First-principles data

Ba3SrZr4O12 [Im-3m] was studied in PBE0+D3(BJ) (remark: doubtful: it includes the strain energy of another functional's geometry), where its energy of mixing from BaZrO3 and SrZrO3 in the Pm-3m structure equals 1.023 meV/atom.